DFT results

At the r²SCAN level, ZrFe4Pd [F-43m] shows a ΔHf of -0.17 eV/atom.
At the OFR2 level, NbNiGe [P4/nmm, #129] shows a ΔHf of -0.47 eV/atom.
At the GGA-PBEsol level, Ge6SiC [P3m1, #156] (+1.5% biaxial strain in the (0001) plane, other dimensions held) shows a calculated electronic band gap of 0.00 eV.
At the PET-OMat-S (machine-learned potential) level, ScRhGa5 [P4/mmm] shows a C44 of 46.22 GPa, a Voigt-Reuss-Hill Poisson ratio ν_VRH of 0.304, a speed of sound (longitudinal, polycrystalline) of 4.581 km/s, a S-wave velocity of the polycrystalline material of 2.432 km/s and a θD from elastic constants of 312.3 K.
According to MACE-MPA-0 (machine-learned potential), delafossite CuGaO2 [R-3m] (+0.8% uniaxial strain along [0001]) has a ΔE vs. the undeformed cell of 0.769 meV/atom and a uniaxial normal stress (compression negative) of 2.683 GPa.
At the r²SCAN level, CdHg2ZnTeS3 [Amm2, #38] shows a unit cell dimension a of 4.230 angstrom, a length of lattice vector b of 8.366 angstrom, a cell parameter along the c axis of 11.92 angstrom, a D_calc of 6.322 g/cc, an average nearest-neighbor distance of 2.485 angstrom and a shortest S–neighbor distance in the first coordination shell of 2.333 angstrom.
According to HISS, Ag3VTe4 [P-43m] has an electron band mass of 1.04 m_e.
At the HISS level, CaTi2Ir2 [I4/mmm] shows a mean density of states in a window of roughly ±0.2 eV centred on EF of 0.525 states/eV per atom.